At the hybrid DFT (HSE06) level, a (110)-oriented ZnMn2O4 surface (space group #141) (a half-occupied layer of Zn termination above 2 O, from the bulk band edges) shows an ionization energy of 5.8 eV. At the DFT (r2SCAN) level, the (40-3) surface of Bi2Ti4O11 (space group C2/m) (ending in O over O and O, from the bulk band edges) shows an ionization energy of 7.4 eV. According to DFT (r2SCAN), the (010) surface of Ag2Mg2SeO6 (space group C2/m) (ending in AgMg over 2 O, from the bulk band edges) has an ionization energy of 4.3 eV. At the DFT (r2SCAN) level, a (001)-oriented Bi2O(SO4)2 surface (space group #2) (O termination above O and O, from the bulk band edges) shows an ionization energy of 8.0 eV. At the hybrid DFT (HSE06) level, a (01-12)-oriented Ti2Ru3As2 surface (space group #160) (As termination above As and 2 Ru, from the bulk band edges) shows an ionization energy of 5.1 eV. According to hybrid DFT (HSE06), a (0001)-oriented K2LiAlH6 surface (space group #166) (a half-occupied layer of Li termination above KH3, from the bulk band edges) has an ionization energy of 3.2 eV. According to DFT (r2SCAN), a (10-11)-oriented La2Si3O9 surface (space group #176) (SiO termination above O, from the bulk band edges) has an ionization energy of 6.7 eV. According to DFT (r2SCAN), a (001)-oriented YScN2 surface (space group #123) (ScN termination above YN, from the bulk band edges) has an ionization energy of 4.3 eV. At the r2SCAN+rVV10 level, a (103)-oriented Ag3InGa2Se6 surface (space group #82) (3 Se termination above In2Ga, from the bulk band edges) shows an ionization energy of 5.7 eV. According to DFT (r2SCAN), a (0001)-oriented Ba3Ta2O8 surface (space group #166) (Ba termination above 3 O, from the bulk band edges) has an ionization energy of 4.8 eV. According to DFT (r2SCAN), a (101) slab of laurionite (Pb(OH)Cl) (Cl termination above H, from the bulk band edges) has an ionization energy of 6.3 eV. At the hybrid DFT (HSE06) level, a (01-1)-oriented CoMnV4O12 surface (space group #1) (2 O termination above CoV2, from the bulk band edges) shows an ionization energy of 8.2 eV. According to hybrid DFT (HSE06), a (010)-oriented Sr3CaCu4O8 surface (space group #47) (Sr3CaO4 termination above Cu4O4, from the bulk band edges) has an ionization energy of 4.0 eV. At the DFT (r2SCAN) level, a (102)-oriented LaFeAsO surface (space group #129) (FeO termination above As, from the bulk band edges) shows an ionization energy of 3.6 eV. At the DFT (r2SCAN) level, the (110) surface of Sr2YTaO6 (space group I4/m) (ending in O over YTaO2, from the bulk band edges) shows an ionization energy of 5.9 eV. According to DFT (r2SCAN), a (111)-oriented Ti6Ga2O surface (space group #225) (O termination above Ti3Ga, from the bulk band edges) has an ionization energy of 4.6 eV. According to DFT (r2SCAN), a (102)-oriented SrAgSeF surface (space group #129) (AgF termination above Se, from the bulk band edges) has an ionization energy of 4.6 eV. According to hybrid DFT (HSE06), a (101)-oriented BeZnSn2As4 surface (space group #82) (a half-occupied layer of Zn termination above As, from the bulk band edges) has an ionization energy of 5.0 eV. In experiments on SnS2 (P-3m1), the ionisation energy is 6.44 eV (single crystal, 300 K, slight surface contamination, possible band bending, XPS). According to hybrid DFT (HSE06), a (100)-oriented SnS2 surface (space group #227) (SnS2 termination above SnS2, from the bulk band edges) has an ionization energy of 7.1 eV. At the DFT (r2SCAN) level, a (10-14)-oriented GaAl3O6 surface (space group #148) (4 O termination above GaAl3, from the bulk band edges) shows an ionization energy of 7.3 eV. At the hybrid DFT (HSE06) level, a (100)-oriented NaInW2O8 surface (space group #13) (a half-occupied layer of Na termination above O, from the bulk band edges) shows an ionization energy of 5.6 eV. According to r2SCAN+rVV10, a (001)-oriented CsCuBr3 surface (space group #20) (Br termination above Cu, from the bulk band edges) has an ionization energy of 7.0 eV. At the hybrid DFT (HSE06) level, a (11-2)-oriented BaSi(PO4)2 surface (space group #12) (O termination above O and 2 O, from the bulk band edges) shows an ionization energy of 8.9 eV. According to hybrid DFT (HSE06), a (010)-oriented KMo2O2Cl7 surface (space group #15) (KCl3 termination above 2 Cl and O2Cl2, from the bulk band edges) has an ionization energy of 7.1 eV.